We ran GGA-PBEsol on Th4N2Bi2SO [C222] and found that its volume is 22.7 Å3/atom.